When ordered Zr0.25Ti0.75N [Cmmm, #65] is calculated with r²SCAN, the unit cell dimension a is 6.154 Å, the b lattice parameter is 12.29 Å, the cell length c is 4.345 Å, the crystallographic density Dx is 5.882 g/cm3, the ⟨dNN⟩ is 2.139 Å and the minimum first-shell coordination distance d_min of Zr is 2.164 Å. We ran PBE+D4 on ordered InTe0.25Se0.5S0.25 [P3m1, #156] (remark: without LO-TO splitting) and found that its highest Γ-point phonon frequency is 248 cm^-1. We ran r²SCAN on HfTi4C2N3 [R3m, #160] (+0.5% biaxial strain parallel to (0001)) and found that its unit cell dimension a is 3.093 Å, its cell length c is 37.37 Å, its crystallographic density Dx is 7.018 g/cm3, its ⟨dNN⟩ is 2.159 Å, its minimum first-shell coordination distance d_min of Ti is 2.132 Å and its distance from Ti to its farthest first-shell neighbor is 2.196 Å. When NaTaO3 (sodium tantalate) [R-3, #148] is calculated with RPBE, the me* is 2.21 m_e. We ran r2SCAN+D3(BJ) on SrZn2Ge2 [I4/mmm, #139] (under 1.5 GPa) and found that its average DOS within approximately ±0.2 eV of the Fermi level is 0.173 states/eV per atom. We ran GGA-PBEsol on HfWTi2O8 [C222, #21] (+1% biaxial strain parallel to (001)) and found that its average DOS within approximately ±0.4 eV of the Fermi level is 0.493 states/eV per atom, its spin polarization near EF is 51.72 %, its largest on-site spin moment is 0.536 μ_B, its E_strain is 1.106 meV per atom and its average of the two in-plane principal stresses (tension taken as positive) is 1.563 GPa. We ran MACE-MPA-0+D3(BJ) (machine-learned potential) on TiSnS2Se2 [P3m1] and found that its stiffness matrix element C44 is 5.82 GPa. We ran r²SCAN on ZnCd3S4 [Cm] (P1 order with 46% unlike pairs) and found that its formation enthalpy is -0.83 eV per atom. When PtCoCuAl [P4mm] (on the lattice of TiCoCuAl) is calculated with GGA-PBE, the magnetic moment is 0.28 μB/atom. We ran mBJ on tetragonal lead titanate [P4mm, #99] (+2% biaxial strain parallel to (110)) and found that its computed electronic band gap is 2.43 eV. We ran r²SCAN on CdMnTiO4 [Imma, #74] and found that its largest on-site spin moment is 4.460 μ_B. We ran SevenNet-0 (machine-learned potential) on NbVP2 [Imm2, #44] (under biaxial strain of -4.5% in the (001) plane, other dimensions fixed) and found that its E_strain is 77.82 meV per atom and its average of the two in-plane principal stresses (tension taken as positive) is -20.55 GPa. When ordered Ta0.25Nb0.75P [C2, #5] (+2% uniaxial deformation along [100], cell otherwise fixed) is calculated with GGA-PBEsol, the ⟨dNN⟩ is 2.522 Å, the minimum first-shell coordination distance d_min of P is 2.520 Å and the distance from P to its farthest first-shell neighbor is 2.567 Å. When BaPbHf2O6 [Pmm2] (+1.6% uniaxial strain along [001]) is calculated with GGA-PBEsol, the min. optical phonon freq. at Γ (imag. as negative) is 37.56 cm^-1, the mean electronic dielectric constant ε∞ is 5.297 and the static refractive index n(0) averaged over directions is 2.301. We ran PBE+U on Ba4Ni2Ga2O9 [Fmmm] and found that its formation enthalpy is -2.28 eV per atom. When NiIn4 [I4/mmm, #139] is calculated with r²SCAN, the volume is 21.6 Å³/atom.